Q: What does GGA-PBEsol give for Sc7ZrSb4 [I-42m] (remark: without LO-TO splitting)?
A: The highest zone-center phonon frequency is 280 cm-1.

Q: What does HSE give for MnMgSe2 [Cm] (remark: not the ground state)?
A: The net magnetic moment is 1.25 μB/atom.

Task: estimate the HISS result for ZnCu2GeSeSTe2 [Cm] (with the lattice vectors of Cu2ZnSiSeSTe2) (remark: doubtful).
Answer: computed band gap 0.84 eV

Q: What does DFT-LDA give for Zn4Ni3Hf [I4/mmm]?
A: The volume is 12.8 Å³/atom.

Task: estimate the r²SCAN+rVV10 result for ZnSnSe2 [Pmmn].
Answer: formation energy -0.51 eV/atom

Q: What does GGA-PBEsol give for AgGeSiP3 [P1]?
A: The computed band gap is 0.00 eV.

Q: What does v2-sregTM give for Ga2InBAs4 [R3m] (biaxial ε∥ = -0.8%, (0001) plane)?
A: The density of states within about 0.2 eV of the Fermi level is 0.031 states/eV per atom.

Task: estimate the r²SCAN+D3(BJ)-ATM result for TaNb2WO6 [R3].
Answer: formation energy -2.16 eV/atom

Task: estimate the HSE result for ZrAl2BaO6 [P-3m1] (with the lattice vectors of PbAl2ZrO6).
Answer: computed band gap 3.53 eV

Q: What does PET-OMat-S (machine-learned potential) give for Nb5TiN6 [P-62m]?
A: The lowest optical phonon at the zone centre (negative if imaginary) is 182.1 cm⁻¹.

Q: What does r²SCAN give for WSe3 [Pm-3m] ((001) biaxial strain, ε∥ = +2.4%, ε⊥ = 0)?
A: The mean distance to the nearest neighbour is 2.489 Å, the shortest distance from W to its first shell of neighbours is 2.460 Å and the longest distance from W to its first shell of neighbours is 2.519 Å.

Task: estimate the GGA-PBEsol result for CaRu2S2O4 [C2] (remark: doubtful).
Answer: density of states within about 0.4 eV of the Fermi level 0.599 states/eV per atom, highest zone-centre vibration of the computed cell 588.9 cm⁻¹ and largest spin moment on one atom 0.701 μB

Q: What does HSE give for PdPtH6 [R-3] (+0.8% biaxial strain in the (10-10) plane)?
A: The lowest optical phonon at the zone centre (negative if imaginary) is 148.9 cm⁻¹.

Task: estimate the PET-MAD-S 1.6 (machine-learned potential) result for Al3ScMg2O8 [R-3m].
Answer: mean lattice thermal conductivity at 300 K 25.59 W/(m K), lattice thermal conductivity across the c axis at 300 K 22.02 W/(m K), lattice thermal conductivity along the c axis at 300 K 32.72 W/(m K) and mean lattice thermal conductivity at 300 K with a single isotope of each element 25.82 W/(m K)

Q: What does AM05 give for HfTi5Fe4Ni2 [I4/mmm]?
A: The density of states within about 0.4 eV of the Fermi level is 0.961 states/eV per atom.

Task: estimate the BEEF-vdW result for SnTi3H [Pm-3m].
Answer: volume 14.6 Å³/atom